Q: What does transition-state theory on ωB97M-V//r2SCAN+rVV10 give for MoO2Cl2 adsorbed on a full inhibitor layer of butylphosphonic acid (bound by BuPO3H2 + OH* → PC4H10O3* + H2O; 3.4 per nm²) on amorphous SiO2 with 4.1×10¹⁴ OH/cm² (1.45 nm² slab cell, gas phase at 10 Pa) (remark: not checked against measurements; one patch of a glass that a learned potential made; the slab has a lower form; with estimated vibrations)?
A: The log10 of the equilibrium fractional coverage by the intact molecule at 400 °C, ignoring reactions is -6.7.